DFT results

When VSi (P213) is calculated with RPA@r2SCAN, the formation energy is -0.42 eV per atom. When Ga3Al5As3Sb5 (R3m) is calculated with rVV10 (remark: doubtful: it includes the strain energy of another functional's geometry), the formation energy is -0.21 eV per atom.